DFT results

Formula & Symmetry & Case & Theory & Result \\
\hline
ordered Hf$_{0.5}$Ti$_{1.5}$VSi$_{2}$Ge & Pmm2 & - & optB86b-vdW & theoretical band gap E$_{g}$ 0.0 eV \\
CaTlI$_{3}$ & P2$_{1}$/m & freestanding sheet, thickness of 4 layers & HISS+SOC & theoretical band gap E$_{g}$ 3.8 eV \\
SrCu2O3 & Cmmm & - & OFR2 & DOS near E$_{F}$ (about ±0.4 eV) 0.309 states/eV per atom \\
HfIrPtNi & Pmmm & Au substituting for Pt, 1 in 8 & DFT (PBEsol) & substitution energy E$_{sub}$ 0.8 eV \\